{"formula": "Cd5S4Te", "sg": "I-4", "xc": "SevenNet-0 (machine-learned potential)", "elastic stiffness constant C44 [GPa]": 17.76, "Voigt-Reuss-Hill Poisson ratio ν_VRH": 0.376, "longitudinal sound speed in the polycrystalline material [km s⁻¹]": 3.560, "transverse wave speed cT in a polycrystalline solid [km s⁻¹]": 1.589, "elastic Debye temperature θD [K]": 175.8}
{"formula": "Fe9Al2Pt intermetallic", "sg": "P-3m1, no. 164", "case": "lattice fixed to that of Fe9Al2In", "xc": "r²SCAN", "elastic stiffness constant C44 [GPa]": 16.80, "largest atomic spin magnetic moment [μB]": 2.887}